Simulation summary

- Bi2Lu3O6Sb [C2/m, #12]: DFT (r2SCAN) density 9.276 g/cm³, mean distance to the nearest neighbour 2.266 Å, lattice constant a 5.928 Å, lattice constant b 10.27 Å, lattice constant c 7.108 Å, β of the conventional cell 106.1 °
- Sc4SbGaN2 [P-6m2]: DFT-PBEsol density 5.213 g/cm³, mean distance to the nearest neighbour 2.401 Å, lattice constant a 3.247 Å, lattice constant c 13.93 Å, mean distance from the Sb site to its 12 nearest neighbours 3.125 Å
- Ga2NbTa [Pm, #6]: DFT (r2SCAN) density 10.52 g/cm³, mean distance to the nearest neighbour 2.527 Å, mean distance from Nb to its 11 nearest neighbours 2.896 Å, mean distance from Ta to its 11 nearest neighbours 2.896 Å
- CuPd [P-6m2, #187]: DFT (r2SCAN) density 10.49 g/cm³, mean distance to the nearest neighbour 2.640 Å, lattice constant a 2.699 Å, lattice constant c 4.261 Å, mean distance from the Cu site to its 12 nearest neighbours 2.670 Å
- Se3SnTeZn3 [Pm, #6]: hybrid DFT (HSE06) density 5.250 g/cm³, mean distance to the nearest neighbour 2.526 Å, lattice constant a 6.201 Å, lattice constant b 4.185 Å, lattice constant c 8.365 Å, β of the conventional cell 98.16 °
- cubic CaGeO3 perovskite [Pm-3m]: DFT (r2SCAN) density 5.131 g/cm³, mean distance to the nearest neighbour 2.021 Å, lattice constant a 3.733 Å, mean distance from the Ge site to its 6 nearest neighbours 1.866 Å [measured: CaGeO3 (perovskite, Pnma): density 5.17 g/cm³]
- BeZn3TeS3 [R3m]: hybrid DFT (HSE06) density 4.349 g/cm³, mean distance to the nearest neighbour 2.267 Å, lattice constant a 7.709 Å, lattice constant c 9.545 Å, mean distance from the Zn site to its 4 nearest neighbours 2.424 Å
- Br6Cs2Pb [Fm-3m, #225]: hybrid DFT (HSE06) density 4.473 g/cm³, mean distance to the nearest neighbour 2.985 Å, lattice constant a 11.22 Å, mean distance from the Pb site to its 6 nearest neighbours 2.704 Å